{"compound": "NaHf2N3", "space_group": "P-3m1", "method": "HSE06", "calculated widest gap near the Fermi level [eV]": 2.993, "calculated gap between filled and empty levels [eV]": 2.993}